According to PBEsol, cubic MgAl (Fd-3m) has a density of states within about 0.2 eV of the Fermi level of 0.422 states/eV per atom and a mean Fermi velocity of 9.978 10⁵ m/s. According to optB88-vdW, trigonal HfZrTiTe6 (P3m1) (biaxial ε_∥ = +0.75%, (0001) plane) has a density of states within about 0.2 eV of the Fermi level of 0.342 states/eV per atom, an energy relative to the unstrained cell of 0.900 meV/atom and a mean in-plane stress, positive in tension of 0.666 GPa. At the BLYP level, tetragonal V3B2 (P4/mbm) (strained +1.5% in shear between [001] and [100]) shows a density of states within about 0.2 eV of the Fermi level of 0.361 states/eV per atom. According to r²SCAN+rVV10, a two-dimensional structure of PtSe has a density of states within about 0.2 eV of the Fermi level of 0.572 states/eV per atom. At the PBE level, trigonal Hg2AgF3 (P-3m1) shows a density of states within about 0.2 eV of the Fermi level of 0.258 states/eV per atom. According to PBEsol, orthorhombic NbAg (Cmme) has a density of states within about 0.2 eV of the Fermi level of 0.596 states/eV per atom, a mean Fermi velocity of 5.405 10⁵ m/s, a Drude plasma energy (mean over directions) of 5.841 eV and a resistivity times mean free path, ρλ (mean over directions) of 9.333 10⁻¹⁶ Ω m². At the r2SCAN level, cubic perovskite barium ruthenate (Pm-3m) (remark: doubtful) shows a density of states within about 0.2 eV of the Fermi level of 0.250 states/eV per atom and a largest spin moment on one atom of 1.308 μB. At the PBE level, hexagonal TaNbC2 (P-6m2) shows a density of states within about 0.2 eV of the Fermi level of 0.400 states/eV per atom and a mean Fermi velocity of 4.421 10⁵ m/s. According to PBE, tetragonal MnFe2Ni2 (P4/mmm) (remark: doubtful) has a density of states within about 0.2 eV of the Fermi level of 1.015 states/eV per atom, a spin polarisation near the Fermi level of 13.00 % and a largest spin moment on one atom of 2.628 μB. At the LDA (VWN) level, CsCl-type PdMn (remark: not the ground state) shows a density of states within about 0.2 eV of the Fermi level of 0.591 states/eV per atom, a mean Fermi velocity of 5.762 10⁵ m/s, a spin polarisation near the Fermi level of -42.51 % and a largest spin moment on one atom of 3.966 μB. In the lab, PdMn (CuAuI type, P4/mmm) shows an ordered moment of 4.4 μB (for Mn, 298 K, neutron diffraction). According to WC, hexagonal TaNbCo6 (P-6m2) (+1.5% [11-20] uniaxial strain) has a density of states within about 0.2 eV of the Fermi level of 0.989 states/eV per atom. At the WC level, orthorhombic ZrVSi2 (Pmc21) (lattice parameters set to ZrTiSi2 values) shows a density of states within about 0.2 eV of the Fermi level of 0.701 states/eV per atom. According to PBE, rhombohedral tantalum carbide (R3m) has a density of states within about 0.2 eV of the Fermi level of 0.434 states/eV per atom. According to r2SCAN, orthorhombic Ba2SbNbO6 (Amm2) (at 7.5 GPa) has a density of states within about 0.2 eV of the Fermi level of 0.195 states/eV per atom. According to PBE, cubic cobalt aluminide (P213) (lattice parameters set to CoSi values) has a density of states within about 0.2 eV of the Fermi level of 0.670 states/eV per atom. At the rSCAN level, orthorhombic ZrSiGe2 (Pmm2) (remark: doubtful) shows a density of states within about 0.2 eV of the Fermi level of 0.304 states/eV per atom and a mean Fermi velocity of 6.713 10⁵ m/s.